| formula | symmetry | theory | remark | heat of formation [eV/atom] | experimental value |
|---|---|---|---|---|---|
| niobium molybdenum germanide NbMoGe4 | C2/m | GAM | - | -0.43 | - |
| Bi3SbSe4Te2 | Cm | HSE06+D3(BJ) | - | -0.33 | - |
| ordered AlP0.25As0.25Sb0.5 | R3m | r²SCAN+rVV10 | - | -0.39 | - |
| Hf2TaMo3 intermetallic | Cmm2 | PBEsol | - | 0.05 | - |
| lithium zinc hydride LiZnH3 | R-3c | r²SCAN+D3(BJ) | - | -0.12 | - |
| S5Sb4 | P21 | PET-OMAD-S+D3(BJ) (machine-learned potential) | - | -0.21 | - |
| ordered SiSe1.5S0.5 | C2 | PET-OMAD-S (machine-learned potential) | - | -0.47 | - |
| Sb2SeSn2Te4 | Cm | PBEsol+D3(BJ) | - | -0.17 | - |
| YGaCO | R-3m | HSE06 | - | -1.46 | - |
| ordered Hg0.4Zn0.6S0.4Te0.6 | R3m | HSE06 | - | -0.48 | - |
| Cd4SSe2Te | P-4m2 | LDA | - | -0.51 | - |
| Ti6Sc2O | P-3m1 | r²SCAN | - | -0.63 | - |
| barium nickel copper silicide BaNiCuSi | P-6m2 | r²SCAN | - | -0.36 | - |
| AgGaSSe | R3m | rVV10 | - | -0.08 | - |
| LaInSe2 | R3m | HSE06 | - | -1.49 | - |
| strontium copper sulfide SrCu3S4 | Cmmm | r²SCAN | - | -0.67 | - |
| CaO6SiTe | P312 | PBEsol | - | -2.21 | - |
| AgAl4In2Li5Se12 | I-4 | r²SCAN | - | -1.11 | - |
| TaWMoRh intermetallic | P4mm | HSE06 | - | -0.13 | - |
| TiRu5 intermetallic | Cmmm | PET-OMat-S (machine-learned potential) | - | -0.10 | - |
| B2 CdO | - | SevenNet-0 (machine-learned potential) | - | -0.63 | CdO (cubic, Fm-3m): formation enthalpy = -254.6 kJ/mol (293 K) |
| VCu2Pd | I4/mmm | PBEsol | - | -0.09 | - |
| Cu2GeMgTe4 | I-42m | PBEsol | - | -0.23 | - |
| RhIn6 intermetallic | P4/mmm | LDA | doubtful: it includes the strain energy of another functional's geometry | -0.09 | - |